Simulation summary

* CH<sub>3</sub>CH(CH<sub>3</sub>)NCHCH<sub>3</sub> on Al-terminated θ-CuAl<sub>2</sub>(001): rev-vdW-DF2 shortest bond from adsorbate C to surface Al 2.04 Å, shortest bond from adsorbate N to surface Al 1.99 Å, longest C-C bond length within the adsorbate 1.53 Å, C-N bond length within the adsorbate 1.51 Å
* CH3CHCHC(CH3)O adsorbed on Al/Sc-terminated Al3Sc(111): rev-vdW-DF2 shortest bond from adsorbate C to surface Al 2.22 Å, shortest bond from adsorbate C to surface Sc 2.46 Å, shortest bond from adsorbate O to surface Al 2.00 Å, shortest bond from adsorbate O to surface Sc 2.28 Å, longest C-C bond length within the adsorbate 1.54 Å, C-O bond length within the adsorbate 1.39 Å
* CHCHCC adsorbate on Al<sub>3</sub>Ti(110), Al-terminated: rev-vdW-DF2 shortest bond from adsorbate C to surface Al 1.96 Å, shortest bond from adsorbate C to surface Ti 2.15 Å, longest C-C bond length within the adsorbate 1.41 Å, longest C-H bond length within the adsorbate 1.10 Å
* cyclo[CH<sub>2</sub>CH<sub>2</sub>CH<sub>2</sub>CH<sub>2</sub>CH<sub>2</sub>CH]/RuAl(100) adsorption system (Al-terminated surface): rev-vdW-DF2 shortest bond from adsorbate C to surface Al 2.04 Å, C-C bond length within the adsorbate 1.53 Å